Computed values

When RbGe₃As₃ [Pnma] is calculated with DD-r²SCANH with spin-orbit coupling, the computed bandgap is 1.36 eV. We ran HSE06 on TeBr [C2/m] and found that its computed bandgap is 1.35 eV.